Computed values

According to r2SCAN meta-GGA, the (100) facet of tetragonal Sr$_{2}$ZnMoO$_{6}$ has a surface energy of 0.94 J/m².
At the r2SCAN+U level, the (10-1) facet of NiTeO$_{4}$ (P2$_{1}$/c, no. 14) shows a surface energy of 1.14 J/m².
According to r2SCAN meta-GGA, the (10-1) facet of CuV$_{2}$O$_{6}$ (P-1, no. 2) has a surface energy of 0.44 J/m².
According to r2SCAN meta-GGA, the (101) surface of MnCoCuGe2 (Pmma) has a surface energy of 1.48 J/m².
At the r2SCAN meta-GGA level, the (100) facet of A15 Nb$_{3}$Ge shows a surface energy of 2.18 J/m².
At the r2SCAN meta-GGA level, the (012) facet of Sc$_{2}$Au (Pnma, no. 62) shows a surface energy of 1.55 J/m².
According to r2SCAN+rVV10, the (110) surface of NaBaBS3 (P21/c) has a surface energy of 0.52 J/m².
According to r2SCAN meta-GGA, the (311) surface of Fe2MoAl (Fm-3m) has a surface energy of 2.66 J/m².
At the r2SCAN meta-GGA level, the (20-1) facet of La$_{4}$IrO$_{7}$ (C2/m, no. 12) shows a surface energy of 0.73 J/m².
At the r2SCAN meta-GGA level, the (112) facet of luzonite (Cu$_{3}$AsS$_{4}$) shows a surface energy of 0.36 J/m².
According to r2SCAN meta-GGA, the (100) surface of BaSbF5 (Pbcm) has a surface energy of 0.29 J/m².
At the r2SCAN+rVV10 level, the (110) facet of Cd$_{4}$TeSe$_{2}$S (I-42m, no. 121) shows a surface energy of 0.47 J/m².
According to r2SCAN meta-GGA, the (100) surface of Li2CN2 (I4/mmm) has a surface energy of 0.42 J/m².
According to r2SCAN meta-GGA, the (001) facet of Zn$_{2}$Sn$_{2}$Sb$_{3}$N (C2, no. 5) has a surface energy of 0.37 J/m².
According to r2SCAN+U, the (001) facet of BaCrF$_{5}$ (P2$_{1}$2$_{1}$2$_{1}$, no. 19) has a surface energy of 0.38 J/m².
According to r2SCAN meta-GGA, the (001) facet of HfZrC (Imma, no. 74) has a surface energy of 1.94 J/m².
At the r2SCAN meta-GGA level, the (103) facet of Ir$_{3}$Ge (I4/mcm, no. 140) shows a surface energy of 2.37 J/m².
According to r2SCAN meta-GGA, the (103) facet of CaGaAs (Pnma, no. 62) has a surface energy of 0.70 J/m².
At the r2SCAN meta-GGA level, the (103) facet of ScCu$_{2}$Si$_{2}$ (I4/mmm, no. 139) shows a surface energy of 1.42 J/m².
At the r2SCAN meta-GGA level, the (100) facet of Sr$_{2}$AuIn$_{5}$ (Cmcm, no. 63) shows a surface energy of 0.58 J/m².
At the r2SCAN meta-GGA level, the (011) surface of Zr2Co2Zn (Immm) shows a surface energy of 2.06 J/m².
At the r2SCAN+rVV10 level, the (10-11) surface of BI3 (P63/m) shows a surface energy of 0.12 J/m².
At the r2SCAN+rVV10 level, the (100) surface of As4S5 (P21/m) shows a surface energy of 0.16 J/m².
According to r2SCAN meta-GGA, the (110) facet of half-Heusler MgCuBi has a surface energy of 0.69 J/m².
At the r2SCAN+rVV10 level, the (101) facet of AgZn$_{2}$AlTe$_{4}$ (I-42m, no. 121) shows a surface energy of 0.50 J/m².
According to r2SCAN meta-GGA, the (10-11) facet of Ti$_{2}$InC MAX phase has a surface energy of 2.03 J/m².
According to r2SCAN meta-GGA, the (3-1-21) facet of Sc$_{4}$Ir$_{3}$ (R-3, no. 148) has a surface energy of 1.54 J/m².
At the r2SCAN+rVV10 level, the (101) facet of LaBi$_{3}$S$_{6}$ (P2$_{1}$/m, no. 11) shows a surface energy of 0.39 J/m².
According to r2SCAN meta-GGA, the (110) facet of Mo$_{3}$B$_{2}$ (P4/mbm, no. 127) has a surface energy of 3.20 J/m².
At the r2SCAN meta-GGA level, the (130) surface of BaCo5P3 (Cmcm) shows a surface energy of 1.36 J/m².
At the r2SCAN meta-GGA level, the (31-2) facet of Fe$_{3}$Ni$_{8}$ (C2/m, no. 12) shows a surface energy of 2.20 J/m².
According to r2SCAN meta-GGA, the (210) facet of MnSn (P4/nmm, no. 129) (remark: perhaps lowered by a distortion) has a surface energy of 0.63 J/m².